First-principles data

At the r2SCAN+U with independent particles and HSE06's gap level, RhFeLi2O4 in Imma (gap: HSE06, wavelength: 193, thickness: 500) shows a linear absorption coefficient at a wavelength of 193 nm of 101.81 per μm, a maximum theoretical power conversion efficiency (PCE) of a solar absorber layer 500 nm thick of 13.1 % and a high-frequency dielectric constant ε∞ in the independent-particle approximation of 5.20. According to r2SCAN with independent particles and HSE06's gap, TaTiCrO6 in P312 (gap: HSE06, wavelength: 193, thickness: 500) has a linear absorption coefficient at a wavelength of 193 nm of 89.50 per μm, a maximum theoretical power conversion efficiency (PCE) of a solar absorber layer 500 nm thick of 0.7 %, a high-frequency dielectric constant ε∞ in the independent-particle approximation of 5.51 and an Abbe coefficient of 19.2.